Relaxed structures from a DFT study of these cases:
- a Si vacancy with added 3 H near the interface of Si4O5N2 on Si(001)
- a Si vacancy near the interface of Si4O5N2 on Si(001)

They can include metastable forms and reference structures, such as a clean host or a free molecule. Learned potentials proposed many of the starting structures, and made any amorphous part.

A periodic cell (H9N22O54Si153, charge +2, net moment 1 μB), relaxed in r2SCAN:
238
Lattice="11.5491 0 0 0 11.5491 0 -0.5436 -0.5228 28.8671" pbc="T T T"
O 10.924 7.28 0.132
O 0.429 11.35 0.339
O 3.328 11.321 0.365
Si 9.312 3.821 0.543
Si 10.33 11.406 0.518
O 5.17 6.02 0.619
Si 4.972 11.252 0.647
Si 2.196 3.563 0.699
Si 4.602 7.535 0.675
Si 5.181 3.274 0.843
Si 9.494 7.441 0.996
Si 2.304 7.589 1.044
Si 1.873 11.356 1.158
Si 9.593 1.787 1.827
O 5.603 8.08 1.842
Si 9.587 9.567 1.984
Si 5.502 5.229 2.057
Si 1.833 5.532 2.073
Si 5.518 1.46 2.167
Si 9.432 5.502 2.214
Si 1.871 1.831 2.288
Si 5.577 9.66 2.318
Si 1.857 9.419 2.422
Si 7.623 1.727 3.288
Si 11.381 1.866 3.438
Si 7.443 5.594 3.418
Si 11.436 5.562 3.447
Si 7.658 9.657 3.423
Si 3.696 5.558 3.543
Si 11.371 9.467 3.54
Si 3.741 1.725 3.672
Si 3.732 9.572 3.777
Si 7.55 7.604 4.719
Si 7.547 3.658 4.764
Si 11.405 7.502 4.835
Si 11.409 11.456 4.817
Si 7.633 -0.057 4.853
Si 11.423 3.713 4.889
Si 3.755 7.512 4.911
Si 3.755 3.689 4.963
Si 3.705 11.449 5.106
Si 9.527 -0.085 6.227
Si 9.468 3.719 6.191
Si 1.784 7.548 6.21
Si 9.457 7.549 6.154
Si 5.702 7.567 6.214
Si 1.714 -0.096 6.289
Si 5.725 -0.098 6.282
Si 1.793 3.699 6.267
Si 5.706 3.685 6.262
Si 9.51 9.492 7.53
Si 9.526 1.818 7.602
Si 1.804 5.646 7.608
Si 5.713 5.645 7.594
Si 9.486 5.651 7.564
Si 1.769 9.485 7.564
Si 5.691 9.49 7.591
Si 1.784 1.802 7.651
Si 5.706 1.796 7.67
Si 3.757 5.664 8.947
Si -0.135 9.505 8.932
Si 3.711 9.516 8.895
Si 7.621 9.505 8.944
Si -0.124 1.811 9.001
Si 3.734 1.791 8.971
Si 7.644 1.804 9.012
Si -0.135 5.667 8.956
Si 7.612 5.666 8.982
Si -0.105 -0.141 10.337
Si 3.717 -0.148 10.309
Si 7.632 -0.145 10.349
Si -0.104 3.739 10.33
Si 3.741 3.724 10.311
Si 7.644 3.747 10.343
Si -0.101 7.615 10.313
Si 3.729 7.625 10.286
Si 7.64 7.605 10.328
Si 5.651 -0.114 11.641
Si 5.687 3.731 11.637
Si 5.672 7.699 11.614
Si 9.553 -0.163 11.743
Si 1.816 -0.145 11.722
Si 1.816 3.729 11.694
Si 9.562 3.741 11.727
Si 1.817 7.606 11.696
Si 9.566 7.625 11.718
Si 5.665 5.737 12.847
Si 5.62 1.795 13.001
Si 1.83 5.665 13.04
Si 9.694 5.701 13.047
Si 1.781 1.797 13.067
Si 9.488 1.786 13.054
Si 1.871 9.496 13.135
Si 5.738 9.584 13.074
Si 9.594 9.486 13.191
Si 7.626 5.798 14.081
Si 3.817 5.743 14.285
Si -0.169 1.747 14.431
Si 7.523 1.733 14.377
Si 3.72 1.9 14.406
Si 3.847 9.561 14.463
Si 7.635 9.652 14.535
Si 0.031 5.648 14.592
Si -0.003 9.405 14.599
Si 7.321 3.856 15.276
Si 7.629 7.582 15.609
Si 3.574 3.891 15.715
Si -0.178 -0.165 15.835
Si 3.784 -0.014 15.757
Si 3.975 7.59 15.75
Si -0.252 3.58 15.885
Si 7.644 0.007 16.07
Si 0.14 7.571 16.157
H 2.777 7.5 16.607
Si 9.037 3.849 16.752
Si 5.614 4.461 16.783
Si 1.79 0.29 16.94
Si 1.601 4.612 16.938
Si 5.873 6.806 16.93
Si 9.533 7.111 16.851
H 1.803 1.783 16.993
Si 5.577 -0.002 17.28
N 9.201 5.435 17.391
Si 9.663 -0.077 17.511
O 0.922 8.108 17.668
O 8.268 2.79 17.833
O 5.304 10.115 18.11
O 5.966 3.935 18.352
N 5.621 1.322 18.476
H 3.292 3.792 18.544
O 6.204 6.967 18.534
N 9.713 7.559 18.544
O 9.446 10.169 18.474
O 10.173 1.08 18.593
Si 6.86 2.6 18.643
O 2.343 3.594 18.596
Si 9.539 5.918 18.96
Si 1.542 8.565 19.067
O 3.175 8.7 19.129
Si 1.802 -0.003 19.238
O 10.952 5.237 19.428
Si 4.311 9.89 19.387
Si 9.321 8.902 19.483
N 3.495 -0.141 19.606
Si 4.532 1.231 19.849
N 1.019 10.042 19.817
N 1 1.498 19.914
Si 7.047 7.012 19.915
Si 10.816 1.322 20.07
Si 1.956 2.932 20.111
N 8.343 5.815 20.143
N 7.734 8.602 20.052
O 7.348 2.295 20.153
O 1.265 7.03 20.287
N 3.488 2.446 20.674
Si 0.252 5.503 20.746
O 5.258 9.539 20.658
O 10.339 9.024 20.801
O 7.449 11.163 20.755
O 10.13 2.517 20.931
O 1.285 4.242 20.912
H 2.028 7.092 20.887
O 10.598 0.015 20.989
H 6.043 6.794 20.958
Si 6.859 9.675 21.031
Si -0.115 10.192 21.138
Si 7.028 1.111 21.244
N 5.351 1.044 21.396
Si 8.9 5.589 21.747
N 10.682 5.816 22
H 2.903 0.427 22.138
Si 3.885 1.512 22.152
Si 9.215 2.634 22.298
O 8.545 4.105 22.27
O 8.014 1.545 22.448
O 8.045 6.697 22.544
O 7.118 9.243 22.584
O 0.681 10.306 22.561
Si 7.148 7.795 23.322
O 5.583 7.337 23.392
O 10.141 2.466 23.599
O 3.941 2 23.697
Si 10.919 6.138 23.707
H 1.03 4.538 23.827
O 10.787 7.728 24.013
Si 1.029 10.843 24.1
N 0.828 5.425 24.275
O 3.206 8.071 24.337
O 2.515 -0.106 24.404
H 7.021 4.368 24.351
O 9.594 5.528 24.428
O 0.024 0.497 24.469
Si 4.675 7.484 24.725
Si 10.517 1.626 24.93
N 7.799 7.747 24.907
Si 3.574 0.997 24.971
N 0.861 9.453 25.079
N 7.065 4.952 25.174
Si 8.342 6.08 25.314
Si 10.887 8.728 25.305
O 4.553 6.017 25.438
O 9.774 9.887 25.416
O 4.918 0.244 25.454
Si 2.172 8.479 25.543
O 9.254 0.898 25.631
N 5.356 8.618 25.827
Si 1.323 5.511 25.948
O -0.415 2.698 25.964
Si 7.041 8.827 26.041
N 7.278 10.547 26.045
O 3.018 1.908 26.184
Si 5.705 5.133 26.2
O 1.779 7.04 26.184
Si 8.914 10.991 26.258
O 2.443 4.422 26.378
Si 5.943 -0.089 26.684
O 10.876 7.866 26.665
O 2.927 9.348 26.668
N 5.078 3.655 26.814
N 8.849 6.144 26.931
Si 3.385 3.267 27.032
N -0.022 5.209 26.987
Si 4.432 9.098 27.184
O 6.499 1.293 27.329
Si -0.395 3.562 27.332
O 6.283 6.02 27.442
Si 10.445 6.479 27.398
O 7.444 8.368 27.553
O 9.263 10.968 27.847
N 5.093 10.529 27.898
Si 6.063 2.742 27.953
Si 7.62 6.786 27.956
O 9.811 3.499 28.191
O 4.372 7.886 28.234
O 0.678 2.835 28.285
O 7.386 3.456 28.548
H 1.226 7.299 28.558
N 3.174 2.988 28.754

A periodic cell (H9N22O54Si153, charge +2, net moment 1 μB), relaxed in r2SCAN:
238
Lattice="11.5491 0 0 0 11.5491 0 -0.5436 -0.5228 28.8671" pbc="T T T"
O 10.918 7.281 0.124
O 3.319 11.318 0.338
O 0.423 11.352 0.318
Si 9.308 3.815 0.543
Si 10.328 11.401 0.514
O 5.162 6.022 0.61
Si 4.959 11.243 0.645
Si 2.191 3.564 0.705
Si 4.588 7.534 0.672
Si 5.178 3.276 0.85
Si 9.491 7.441 0.997
Si 2.293 7.594 1.043
Si 1.868 11.354 1.146
Si 9.585 1.781 1.818
O 5.584 8.076 1.844
Si 9.585 9.569 1.976
Si 5.493 5.232 2.051
Si 1.823 5.536 2.062
Si 5.502 1.452 2.158
Si 9.425 5.5 2.208
Si 1.866 1.824 2.273
Si 5.565 9.663 2.304
Si 1.852 9.432 2.412
Si 7.609 1.725 3.279
Si 11.374 1.862 3.431
Si 7.433 5.598 3.411
Si 11.429 5.566 3.445
Si 7.649 9.656 3.409
Si 3.687 5.569 3.538
Si 11.369 9.462 3.538
Si 3.73 1.727 3.67
Si 3.729 9.579 3.772
Si 7.538 7.607 4.712
Si 7.619 -0.057 4.843
Si 7.534 3.658 4.752
Si 11.39 7.505 4.83
Si 11.396 11.458 4.809
Si 11.411 3.711 4.877
Si 3.74 7.524 4.903
Si 3.741 3.695 4.95
Si 3.689 -0.091 5.101
Si 9.514 -0.088 6.221
Si 9.453 3.719 6.183
Si 1.771 7.549 6.205
Si 9.445 7.546 6.15
Si 5.689 7.57 6.208
Si 1.702 -0.095 6.286
Si 5.712 -0.096 6.278
Si 1.779 3.701 6.26
Si 5.692 3.691 6.252
Si 9.491 9.491 7.526
Si 1.764 1.807 7.646
Si 9.505 1.819 7.597
Si 1.785 5.649 7.601
Si 5.699 5.649 7.588
Si 9.466 5.652 7.559
Si 1.747 9.488 7.558
Si 5.675 9.492 7.589
Si 5.692 1.804 7.662
Si 3.739 5.664 8.94
Si -0.152 9.504 8.929
Si 3.69 9.516 8.889
Si 7.606 9.503 8.944
Si -0.144 1.815 8.998
Si 3.718 1.796 8.962
Si 7.626 1.811 9.015
Si -0.153 5.666 8.951
Si 7.595 5.666 8.981
Si -0.132 -0.139 10.332
Si 3.698 -0.144 10.297
Si 7.608 -0.145 10.347
Si -0.128 3.744 10.331
Si 3.726 3.728 10.307
Si -0.126 7.615 10.311
Si 3.705 7.625 10.283
Si 7.616 7.602 10.333
Si 7.63 3.759 10.354
Si 5.627 -0.13 11.636
Si 5.667 3.732 11.642
Si 5.643 7.694 11.618
Si 1.798 -0.143 11.706
Si 9.528 -0.148 11.74
Si 1.797 3.729 11.686
Si 9.55 3.761 11.745
Si 1.792 7.602 11.693
Si 9.546 7.631 11.719
Si 5.64 5.738 12.861
Si 5.621 1.782 12.983
Si 1.809 5.658 13.042
Si 1.763 1.798 13.055
Si 9.469 1.8 13.061
Si 9.671 5.726 13.076
Si 1.845 9.501 13.118
Si 5.695 9.57 13.085
Si 9.542 9.5 13.178
Si 7.596 5.821 14.1
Si 3.776 5.749 14.31
Si 7.507 1.735 14.381
Si -0.178 1.751 14.429
Si 3.722 1.841 14.366
Si 3.794 9.524 14.485
Si 7.593 9.657 14.538
Si 0.032 5.666 14.618
Si -0.043 9.451 14.552
Si 7.319 3.863 15.274
Si 7.557 7.601 15.633
Si 3.683 3.821 15.661
Si -0.21 -0.153 15.838
Si 3.771 -0.041 15.758
Si 3.885 7.564 15.793
Si 11.233 3.589 15.877
Si 7.622 0.009 16.072
Si 0.087 7.655 16.114
Si 9 3.867 16.779
Si 5.635 4.465 16.804
Si 1.774 0.267 16.925
Si 1.718 4.127 16.923
Si 9.488 7.147 16.851
H 1.786 1.77 16.982
Si 5.794 6.811 16.96
Si 5.564 -0.01 17.282
H 1.645 5.543 17.374
N 9.188 5.46 17.387
Si 9.633 -0.076 17.512
O 0.97 8.047 17.615
O 8.249 2.808 17.858
O 5.298 10.106 18.112
O 5.941 3.927 18.376
N 5.602 1.314 18.482
N 9.728 7.575 18.544
O 9.426 10.175 18.484
O 10.151 1.085 18.588
O 2.377 3.532 18.574
H 3.329 3.744 18.578
O 6.173 6.954 18.554
Si 6.839 2.591 18.661
Si 9.545 5.934 18.955
Si 1.537 8.54 19.035
O 3.167 8.683 19.114
Si 1.789 -0.028 19.224
O 10.967 5.245 19.395
Si 4.302 9.872 19.383
Si 9.308 8.905 19.491
N 3.479 -0.161 19.604
N 0.998 10.016 19.784
Si 4.52 1.206 19.857
N 0.983 1.479 19.898
Si 7.038 7 19.925
N 7.721 8.593 20.047
Si 10.794 1.309 20.066
Si 1.938 2.891 20.133
N 8.349 5.814 20.135
O 7.331 2.281 20.165
O 1.26 7.023 20.265
N 3.477 2.432 20.672
Si 0.243 5.495 20.735
O 5.245 9.524 20.656
O 10.327 9.016 20.808
O 7.434 11.152 20.755
O 10.122 2.505 20.931
O 1.282 4.23 20.87
H 1.981 7.134 20.908
O 10.591 -0.003 20.975
H 6.043 6.773 20.972
Si 6.846 9.662 21.034
Si -0.118 10.177 21.132
Si 7.016 1.096 21.256
N 5.337 1.028 21.402
Si 8.896 5.584 21.747
N 10.681 5.801 21.988
H 2.885 0.424 22.133
Si 3.875 1.5 22.164
Si 9.206 2.628 22.304
O 8.534 4.097 22.256
O 8.008 1.534 22.453
O 8.041 6.701 22.526
O 0.695 10.305 22.538
O 7.111 9.234 22.581
Si 7.141 7.785 23.325
O 5.578 7.327 23.385
O 10.137 2.466 23.597
O 3.932 1.997 23.699
Si 10.915 6.128 23.706
H 0.97 4.489 23.86
O 10.788 7.719 23.996
Si 1.028 10.838 24.093
N 0.819 5.407 24.267
O 3.204 8.062 24.321
O 2.512 -0.107 24.396
O 0.018 0.494 24.443
H 7.016 4.351 24.352
O 9.578 5.522 24.405
Si 4.671 7.474 24.721
Si 10.515 1.619 24.93
N 7.797 7.739 24.902
Si 3.569 0.993 24.982
N 0.857 9.445 25.06
N 7.056 4.946 25.167
Si 8.335 6.07 25.314
Si 10.883 8.721 25.295
O 4.917 0.24 25.445
O 4.547 6.007 25.429
O 9.771 9.881 25.402
Si 2.171 8.471 25.529
O 9.252 0.887 25.62
N 5.351 8.609 25.82
Si 1.318 5.501 25.946
O -0.415 2.691 25.959
Si 7.034 8.821 26.039
N 7.273 10.541 26.035
O 3.01 1.904 26.187
Si 5.698 5.124 26.199
O 1.771 7.033 26.162
Si 8.909 10.98 26.255
O 2.439 4.414 26.368
O 10.871 7.854 26.648
O 2.923 9.342 26.65
Si 5.939 -0.095 26.684
N 5.073 3.647 26.811
N 8.846 6.136 26.925
Si 3.38 3.264 27.041
N -0.028 5.201 26.979
Si 4.426 9.093 27.18
O 6.493 1.289 27.323
Si -0.395 3.553 27.335
O 6.281 6.018 27.431
Si 10.442 6.471 27.396
O 7.444 8.361 27.545
O 9.256 10.958 27.839
N 5.087 10.523 27.888
Si 6.058 2.736 27.959
Si 7.617 6.779 27.956
O 9.808 3.491 28.188
O 4.363 7.878 28.224
O 0.683 2.83 28.278
O 7.387 3.453 28.536
H 1.221 7.303 28.553
N 3.17 2.991 28.755

A periodic cell (H9N22O54Si153, charge +1), relaxed in r2SCAN:
238
Lattice="11.5491 0 0 0 11.5491 0 -0.5436 -0.5228 28.8671" pbc="T T T"
O 10.916 7.307 0.183
O 0.402 11.348 0.306
O 3.313 11.323 0.333
Si 10.308 11.424 0.504
Si 9.304 3.854 0.603
O 5.165 6.023 0.603
Si 4.955 11.252 0.641
Si 2.204 3.554 0.653
Si 4.582 7.532 0.664
Si 5.214 3.287 0.84
Si 9.469 7.451 1.022
Si 2.28 7.585 1.023
Si 1.853 11.348 1.127
Si 9.566 1.789 1.825
O 5.562 8.071 1.85
Si 1.792 5.52 2.022
Si 9.552 9.585 1.969
Si 5.493 1.457 2.147
Si 5.478 5.237 2.052
Si 1.841 1.825 2.236
Si 9.369 5.524 2.256
Si 5.538 9.661 2.301
Si 1.822 9.419 2.386
Si 7.589 1.716 3.278
Si 11.359 1.854 3.422
Si 7.385 5.607 3.442
Si 11.406 5.555 3.435
Si 7.619 9.651 3.404
Si 3.646 5.554 3.509
Si 11.341 9.451 3.52
Si 3.7 1.72 3.637
Si 3.69 9.56 3.749
Si 7.498 3.645 4.749
Si 7.497 7.61 4.722
Si 7.585 -0.07 4.834
Si 11.358 7.493 4.818
Si 11.366 11.441 4.794
Si 3.7 3.682 4.922
Si 11.381 3.699 4.868
Si 3.698 7.504 4.879
Si 3.644 11.442 5.06
Si 9.411 7.523 6.144
Si 1.748 3.677 6.245
Si 5.642 3.665 6.226
Si 9.418 3.695 6.173
Si 1.737 7.526 6.194
Si 5.637 7.547 6.194
Si 5.658 11.418 6.234
Si 9.479 11.434 6.207
Si 1.671 11.427 6.264
Si 1.712 9.464 7.544
Si 9.449 9.463 7.519
Si 1.726 1.774 7.62
Si 5.623 1.76 7.604
Si 9.456 1.788 7.58
Si 1.747 5.621 7.587
Si 5.649 5.619 7.564
Si 9.421 5.623 7.552
Si 5.616 9.468 7.562
Si 3.679 1.745 8.935
Si 7.536 1.755 8.949
Si 3.698 5.626 8.928
Si 11.357 5.626 8.936
Si 3.65 9.482 8.883
Si 7.54 9.461 8.915
Si 11.362 9.469 8.913
Si 11.368 1.77 8.965
Si 7.534 5.621 8.961
Si -0.17 -0.174 10.312
Si 3.659 -0.181 10.292
Si 7.534 -0.179 10.3
Si -0.174 3.687 10.298
Si 3.685 3.671 10.274
Si 7.523 3.676 10.29
Si -0.171 7.575 10.29
Si 3.66 7.585 10.272
Si 7.533 7.562 10.309
Si 5.585 -0.18 11.642
Si 9.444 3.637 11.625
Si 1.767 3.656 11.643
Si 5.598 3.686 11.646
Si 5.575 7.641 11.638
Si 1.762 -0.199 11.696
Si 9.454 -0.19 11.668
Si 1.75 7.549 11.677
Si 9.471 7.585 11.654
Si 9.506 5.589 12.874
Si 5.514 5.681 12.9
Si 1.745 1.741 13.048
Si 5.595 1.731 12.994
Si 9.429 1.726 13.023
Si 1.735 5.573 12.987
Si 1.785 9.447 13.112
Si 5.63 9.529 13.112
Si 9.471 9.483 13.089
Si 7.526 5.771 14.047
Si -0.2 5.478 14.32
Si -0.206 1.645 14.398
Si 7.494 1.715 14.383
Si 3.7 1.779 14.387
Si 3.643 5.673 14.366
Si -0.161 9.308 14.45
Si 3.728 9.478 14.519
Si 7.573 9.625 14.518
Si 7.34 3.851 15.287
Si 7.58 7.551 15.595
Si 3.701 3.737 15.733
Si 0.08 7.313 15.691
Si -0.193 -0.283 15.808
Si 3.746 -0.085 15.834
Si 11.213 3.543 15.777
Si 3.89 7.515 15.857
Si 7.633 -0.012 16.064
Si 9.569 7.043 16.652
Si 9.056 3.859 16.767
Si 5.669 4.443 16.835
H 2.792 7.437 16.843
Si 5.865 6.793 16.944
H 1.716 1.719 17.009
Si 1.724 3.406 16.967
Si 1.735 0.074 17.058
Si 5.598 -0.015 17.32
N 9.293 5.447 17.421
Si 9.692 -0.025 17.488
H 1.145 7.808 17.531
O 8.33 2.769 17.816
O 5.372 10.132 18.209
O 0.989 8.442 18.285
O 6.079 3.969 18.388
H 10.925 7.917 18.363
O 10.278 1.131 18.541
N 5.669 1.364 18.45
O 6.306 6.974 18.522
N 9.912 7.677 18.458
O 9.476 10.251 18.493
Si 6.926 2.604 18.637
O 1.976 3.663 18.553
Si 9.723 5.973 18.952
Si 1.855 0.014 19.457
O 11.162 5.451 19.45
O 3.35 8.723 19.475
Si 9.359 9.005 19.502
Si 4.412 9.96 19.528
N 3.576 -0.064 19.616
Si 1.745 8.53 19.72
Si 4.568 1.344 19.821
Si 7.13 7.04 19.91
N 1.049 1.535 19.996
N 7.788 8.654 20.026
Si 10.862 1.374 20.055
O 7.435 2.31 20.133
Si 1.951 3.063 20.083
N 8.516 5.949 20.122
N 1.223 10.124 20.244
N 3.509 2.545 20.605
O 1.35 7.158 20.585
O 7.545 -0.316 20.816
Si 0.469 5.746 20.809
O 10.379 9.099 20.799
O 5.38 9.677 20.793
O 10.161 2.574 20.891
O 10.56 0.069 20.951
O 1.376 4.358 20.963
H 6.139 6.797 20.955
Si 6.979 9.739 21.082
Si 7.073 1.182 21.262
Si -0.132 10.295 21.284
N 5.391 1.168 21.37
Si 9.043 5.676 21.75
N 10.782 5.91 22.028
H 2.925 0.534 22.106
Si 3.908 1.622 22.112
O 8.643 4.185 22.233
Si 9.277 2.701 22.28
O 8.038 1.656 22.466
O 8.108 6.736 22.533
O 7.289 9.276 22.608
O 0.434 10.465 22.787
Si 7.228 7.824 23.338
O 5.645 7.425 23.38
O 10.214 2.456 23.563
O 3.974 2.061 23.674
Si 10.986 6.19 23.735
H 1.21 4.679 23.794
O 10.84 7.772 24.088
H 7.085 4.392 24.341
N 0.876 5.473 24.326
Si 0.999 10.948 24.26
O 2.522 -0.036 24.388
O 9.649 5.566 24.434
O 3.236 8.109 24.351
Si 4.712 7.518 24.706
O 0.09 0.629 24.763
Si 3.597 1.057 24.949
N 7.851 7.762 24.927
Si 10.473 1.715 24.983
N 7.121 4.968 25.171
N 0.891 9.517 25.176
Si 8.398 6.096 25.329
O 4.923 0.277 25.443
O 4.607 6.031 25.383
Si 10.918 8.782 25.369
O 9.801 9.944 25.428
O 9.184 0.945 25.587
Si 2.212 8.527 25.566
N 5.392 8.621 25.836
O 10.915 2.863 26.01
Si 1.364 5.569 25.989
Si 7.072 8.84 26.05
N 7.279 10.561 26.032
O 3.038 1.973 26.153
Si 5.744 5.152 26.176
O 1.814 7.101 26.224
Si 8.903 11.038 26.246
O 2.494 4.491 26.412
Si 5.943 -0.075 26.677
O 10.878 7.941 26.741
O 2.983 9.399 26.672
N 5.114 3.68 26.805
Si 3.417 3.306 27.035
N 0.024 5.286 27.036
N 8.887 6.161 26.951
Si 4.473 9.105 27.193
O 6.502 1.304 27.316
Si -0.392 3.655 27.39
O 6.307 6.043 27.421
Si 10.47 6.534 27.448
O 7.475 8.386 27.562
O 9.241 11.039 27.834
Si 6.1 2.762 27.941
N 5.119 10.54 27.902
Si 7.64 6.799 27.959
O 0.75 2.837 28.178
O 4.386 7.885 28.23
O 9.94 3.657 28.42
O 7.469 3.447 28.463
H 1.218 7.313 28.536
N 3.207 2.994 28.745

A periodic cell (H9N22O54Si153, charge +1), relaxed in r2SCAN:
238
Lattice="11.5491 0 0 0 11.5491 0 -0.5436 -0.5228 28.8671" pbc="T T T"
O 10.907 7.306 0.179
O 0.403 11.346 0.296
O 3.311 11.317 0.324
Si 10.309 11.419 0.501
Si 9.294 3.846 0.588
O 5.151 6.02 0.591
Si 4.952 11.253 0.635
Si 2.193 3.549 0.66
Si 4.576 7.532 0.655
Si 5.197 3.279 0.837
Si 9.465 7.454 1.027
Si 2.278 7.58 1.024
Si 1.852 11.344 1.122
Si 9.568 1.786 1.817
O 5.578 8.072 1.82
Si 5.475 5.234 2.04
Si 1.797 5.516 2.028
Si 9.558 9.586 1.972
Si 5.495 1.453 2.143
Si 1.843 1.817 2.237
Si 9.379 5.516 2.244
Si 5.547 9.658 2.287
Si 1.825 9.417 2.382
Si 7.594 1.712 3.271
Si 11.361 1.85 3.418
Si 7.391 5.598 3.428
Si 11.411 5.551 3.434
Si 7.624 9.648 3.4
Si 3.656 5.55 3.51
Si 11.348 9.449 3.52
Si 3.705 1.715 3.635
Si 3.7 9.554 3.737
Si 7.509 3.64 4.742
Si 7.509 7.603 4.712
Si 7.595 -0.073 4.829
Si 11.368 7.491 4.817
Si 11.376 11.44 4.79
Si 3.715 3.675 4.921
Si 11.393 3.694 4.864
Si 3.711 7.503 4.876
Si 3.656 11.435 5.052
Si 9.422 7.522 6.14
Si 1.763 3.671 6.241
Si 5.66 3.656 6.226
Si 9.431 3.691 6.167
Si 1.751 7.524 6.19
Si 5.652 7.543 6.189
Si 5.67 11.413 6.227
Si 9.492 11.433 6.2
Si 1.685 11.423 6.257
Si 9.44 5.619 7.544
Si 1.729 9.463 7.54
Si 9.465 9.466 7.514
Si 5.646 1.748 7.604
Si 1.748 1.768 7.616
Si 9.477 1.785 7.575
Si 1.766 5.618 7.58
Si 5.668 5.614 7.558
Si 5.634 9.467 7.556
Si 3.701 1.737 8.931
Si 3.719 5.62 8.92
Si 11.377 5.621 8.927
Si -0.169 9.47 8.908
Si 3.669 9.481 8.878
Si 7.558 9.47 8.909
Si 7.564 1.743 8.95
Si -0.16 1.764 8.96
Si 7.556 5.617 8.953
Si -0.141 -0.176 10.315
Si 3.687 -0.185 10.294
Si 7.57 -0.182 10.319
Si -0.15 3.683 10.29
Si 3.709 3.665 10.266
Si 7.538 3.669 10.279
Si -0.143 7.573 10.278
Si 3.686 7.582 10.262
Si 7.56 7.568 10.286
Si 5.613 -0.151 11.648
Si 1.793 3.646 11.633
Si 9.461 3.611 11.605
Si 5.619 3.698 11.642
Si 9.495 7.582 11.634
Si 5.613 7.656 11.614
Si 1.791 -0.199 11.701
Si 1.776 7.543 11.665
Si 9.502 11.333 11.696
Si 9.497 5.58 12.825
Si 5.541 5.706 12.878
Si 9.45 1.718 13.029
Si 5.586 1.765 13.016
Si 1.765 5.564 12.968
Si 1.761 1.741 13.054
Si 1.849 9.438 13.104
Si 9.552 9.433 13.123
Si 5.699 9.542 13.085
Si 7.545 5.768 14.039
Si -0.211 5.38 14.243
Si 3.682 5.724 14.34
Si -0.186 1.598 14.404
Si 7.505 1.724 14.378
Si 3.687 1.845 14.43
Si -0.045 9.238 14.505
Si 3.808 9.519 14.482
Si 7.633 9.612 14.517
Si 7.33 3.858 15.289
Si 7.657 7.536 15.59
Si 0.107 7.134 15.679
Si 3.766 -0.06 15.809
Si 11.209 3.511 15.758
Si 3.636 3.85 15.765
Si 3.913 7.577 15.828
Si -0.15 11.219 15.814
Si 7.663 -0.013 16.047
Si 9.627 7.034 16.75
Si 9.062 3.852 16.754
Si 5.652 4.467 16.823
H 2.781 7.606 16.783
Si 5.893 6.814 16.925
Si 1.765 0.175 17.021
H 1.712 1.684 17.015
Si 1.607 4.172 16.97
Si 5.616 -0.006 17.284
N 9.328 5.407 17.449
Si 9.71 -0.047 17.467
O 8.329 2.756 17.802
O 5.383 10.139 18.18
N 5.679 1.364 18.43
O 6.077 3.977 18.374
N 9.876 7.636 18.441
H 0.038 7.86 18.393
O 1.03 7.963 18.411
O 10.269 1.121 18.526
O 1.902 3.759 18.548
O 6.311 6.99 18.514
O 9.495 10.24 18.48
Si 6.927 2.613 18.62
Si 9.712 6.001 18.969
Si 1.864 0.034 19.369
O 3.346 8.735 19.435
Si 9.399 8.946 19.434
O 11.174 5.492 19.503
Si 4.433 9.978 19.497
N 3.581 -0.064 19.604
Si 1.756 8.593 19.664
Si 4.571 1.35 19.785
Si 7.145 7.055 19.893
Si 10.857 1.368 20.03
N 1.042 1.532 19.963
Si 1.94 3.046 20.016
N 7.822 8.652 20.025
O 7.426 2.317 20.125
N 8.501 5.923 20.142
N 1.208 10.135 20.168
N 3.502 2.554 20.549
O 7.527 -0.319 20.797
O 1.451 7.132 20.847
O 10.417 9.063 20.761
O 5.387 9.653 20.762
O 10.561 0.066 20.941
O 10.157 2.567 20.886
Si 0.376 5.574 20.907
H 6.151 6.822 20.941
O 1.351 4.277 21.023
Si 6.993 9.727 21.058
Si 7.057 1.178 21.24
Si -0.138 10.285 21.237
N 5.375 1.177 21.348
H 1.969 7.205 21.669
Si 8.974 5.637 21.763
H 2.888 0.558 22.067
Si 3.886 1.632 22.072
N 10.725 5.842 22.082
O 8.596 4.147 22.247
Si 9.258 2.672 22.268
O 8.029 1.62 22.453
O 8.079 6.704 22.568
O 7.273 9.263 22.596
O 0.479 10.42 22.728
Si 7.201 7.82 23.337
O 5.617 7.419 23.375
O 3.95 2.061 23.641
O 10.197 2.457 23.556
Si 10.938 6.153 23.782
H 1.031 4.541 23.897
O 10.822 7.743 24.088
Si 0.998 10.93 24.213
N 0.86 5.449 24.318
O 3.211 8.095 24.322
O 2.516 -0.047 24.364
H 7.066 4.369 24.37
O 9.613 5.533 24.478
O 0.068 0.6 24.691
Si 4.694 7.516 24.706
Si 3.585 1.059 24.92
N 7.822 7.76 24.93
Si 10.475 1.7 24.964
N 0.872 9.504 25.14
N 7.085 4.968 25.183
Si 8.356 6.096 25.349
O 4.914 0.286 25.422
O 4.577 6.037 25.393
Si 10.899 8.773 25.36
O 9.783 9.934 25.416
Si 2.191 8.522 25.546
O 9.193 0.941 25.594
N 5.367 8.632 25.824
O 10.967 2.839 25.982
Si 1.345 5.558 25.993
Si 7.048 8.845 26.05
N 7.267 10.565 26.024
O 3.021 1.972 26.127
Si 5.713 5.154 26.189
O 1.791 7.093 26.195
Si 8.894 11.031 26.243
O 2.471 4.481 26.415
O 2.959 9.397 26.647
Si 5.928 -0.068 26.662
O 10.867 7.932 26.732
N 5.09 3.679 26.806
Si 3.397 3.292 27.032
N -0.001 5.276 27.028
N 8.859 6.173 26.963
Si 4.448 9.113 27.184
O 6.49 1.31 27.301
Si -0.402 3.636 27.374
O 6.284 6.053 27.425
Si 10.449 6.529 27.447
O 7.442 8.395 27.564
O 9.237 11.02 27.829
Si 6.079 2.76 27.942
N 5.099 10.547 27.884
Si 7.614 6.81 27.975
O 0.726 2.836 28.193
O 4.354 7.888 28.213
O 9.893 3.618 28.352
O 7.436 3.454 28.48
H 1.217 7.297 28.533
N 3.189 2.977 28.738
